Compound & System & Theory & Remark & Segregation energy relative to the equivalent site in bulk Al$_3$Sc (negative if bound), most stable site [eV] \\
\hline
Cl substituting for Sc at the Σ11 (113)[1-10] symmetric tilt grain boundary in L12 Al3Sc & 0.9 solute atoms per nm² & RPBE & not checked against measurements & -1.42 \\